compound & case & functional & remark & log10 of the equilibrium fractional coverage by the intact molecule, ignoring reactions (250 °C) \\
\hline
amorphous Si3N4 with 4.3 NH2 and 4.3 NH per nm² & phenol adsorbed, 1.16 nm² cell, gas at 10 Pa & transition-state theory on rev-vdW-DF2//r²SCAN+rVV10 & not checked against measurements; one patch of a glass that a learned potential made; the slab has a lower form & -4.5 \\
bare W(110) & (cyclopentadienyl)tris(dimethylamido)hafnium adsorbed on a full inhibitor layer of butanethiol (bound by BuSH → C4H9* + S* + ½ H2; 2.7 per nm²), less one molecule per cell,, 1.48 nm² cell, gas at 10 Pa & transition-state theory on optB88-vdW//r²SCAN+rVV10 & not checked against measurements; with estimated vibrations & -6.9 \\
low-cristobalite SiO$_{2}$(101) carrying 4.9 surface-bound OCH$_{3}$ species per nm² & (dimethylamino)trimethylsilane adsorbed, A = 1.63 nm², P = 10 Pa & transition-state theory on r²SCAN+rVV10 & not checked against measurements; a lower, reacted state exists & -9.7 \\
Ru (0001), bare & RuO4 adsorbed on a full inhibitor layer of butylamine (bound by BuNH2 → C4H10N* + ½ H2; 2.5 per nm²), A = 1.57 nm², P = 10 Pa & transition-state theory on optB88-vdW//r²SCAN+rVV10 & not checked against measurements; with estimated vibrations & 0.0 \\